Simulation summary

Br–Ge₁Si₁–CH3 (ns = 1.2×10¹³ cm⁻²) | Our DFT code (LDA, rigid bands) | ΔEg (Stark): 51 meV | SiO₂-equivalent thickness of the total gate capacitance: 1.49 nm
CH3|Si2|Cl at −0.7% strain with 8.5×10¹² electrons per cm² | Our DFT code (LDA, rigid bands) | ΔEg (Stark): -26 meV | gate bias: 2.29 V | SiO₂-equivalent thickness of the total gate capacitance: 1.67 nm
H/Ge₄/H slab at an electron doping level of 5×10¹² cm⁻² | r²SCAN | ΔEg (Stark): -35 meV | gate bias: 1.28 V | SiO₂-equivalent thickness of the total gate capacitance: 2.23 nm
H|Ge1Si1|H at +0.45% strain with 15×10¹² electrons per cm² | r²SCAN | ΔEg (Stark): 20 meV
H|Ge2|H at −2.5% strain with 6×10¹² electrons per cm² | Our DFT code (LDA, rigid bands) | ΔEg (Stark): -9 meV | gate bias: 1.60 V | SiO₂-equivalent thickness of the total gate capacitance: 2.15 nm
Br|Si3|H with 25×10¹² holes per cm² | r²SCAN | ΔEg (Stark): 31 meV | SiO₂-equivalent thickness of the total gate capacitance: 1.38 nm
CN|Si2Ge2Si2|H at −3% strain with 7×10¹² electrons per cm² | r²SCAN | ΔEg (Stark): -58 meV | gate bias: -2.84 V | SiO₂-equivalent thickness of the total gate capacitance: 1.86 nm
H|Ge1Si2|CN at +1% strain with 11.5×10¹² electrons per cm² | Our DFT code (LDA, rigid bands) | ΔEg (Stark): 62 meV | gate bias: 1.40 V | SiO₂-equivalent thickness of the total gate capacitance: 1.71 nm
Cl|Si1Ge2Si2|F at +2% strain with 3.7×10¹² electrons per cm² | Quantum ESPRESSO (PBE, charged gate) | ΔEg (Stark): -27 meV | gate bias: -0.0811 V | SiO₂-equivalent thickness of the total gate capacitance: 1.88 nm
H/H-terminated Si₃Ge₁ slab strained by −1.7% and carrying 15×10¹² excess electrons per cm² | Our DFT code (LDA, rigid bands) | ΔEg (Stark): -122 meV
H|Si1Ge3|H at −1.7% strain with 15×10¹² electrons per cm² | Our DFT code (LDA, rigid bands) | ΔEg (Stark): -69 meV
H|Si2Ge4|H with 8×10¹² holes per cm² | Our DFT code (LDA, charged gate) | ΔEg (Stark): -181 meV
H/Ge₅/F under 2.5% compressive strain at a hole concentration of 6×10¹² cm⁻² | Quantum ESPRESSO (PBE, charged gate) | ΔEg (Stark): -65 meV
NC|Si3|CH3 with 12×10¹² holes per cm² | Quantum ESPRESSO (PBE, charged gate) | ΔEg (Stark): 1 meV | gate bias: -4.85 V | SiO₂-equivalent thickness of the total gate capacitance: 1.69 nm
H|Si2|Cl at +2.1% strain with 25×10¹² holes per cm² | VASP (PBE, rigid bands) | ΔEg (Stark): -33 meV
H|Ge2Si2|CN with 14.5×10¹² holes per cm² | Our DFT code (LDA, charged gate) | ΔEg (Stark): 101 meV
H/Si₂Ge₁/H stack (1.5% compressive strain, 8e12 holes/cm²) | Our DFT code (LDA, rigid bands) | ΔEg (Stark): -87 meV
Br|Ge4|Cl at −0.7% strain with 8.5×10¹² holes per cm² | Our DFT code (LDA, charged gate) | ΔEg (Stark): -22 meV | gate bias: -1.52 V
Br|Si3|H at −2.5% strain with 19.3×10¹² electrons per cm² | VASP (PBE, rigid bands) | ΔEg (Stark): 28 meV | gate bias: 1.65 V | SiO₂-equivalent thickness of the total gate capacitance: 1.43 nm
Br/Si₃/H under 1% tensile strain at a hole density of 1.65×10¹³ cm⁻² | VASP (PBE, rigid bands) | ΔEg (Stark): 36 meV
H–Ge₄–H film carrying 4.5×10¹² extra electrons per square centimeter | Our DFT code (LDA, rigid bands) | ΔEg (Stark): -25 meV | gate bias: 0.727 V | SiO₂-equivalent thickness of the total gate capacitance: 2.31 nm
Br|Ge3|CN at −1.1% strain with 19×10¹² electrons per cm² | r²SCAN | ΔEg (Stark): 14 meV | SiO₂-equivalent thickness of the total gate capacitance: 1.48 nm
Br|Si3|F at +1% strain with 18×10¹² holes per cm² | Our DFT code (LDA, rigid bands) | ΔEg (Stark): -13 meV | gate bias: -2.16 V | SiO₂-equivalent thickness of the total gate capacitance: 1.47 nm
Br|Si3Ge1|CN with 6×10¹² electrons per cm² | Our DFT code (LDA, rigid bands) | ΔEg (Stark): -123 meV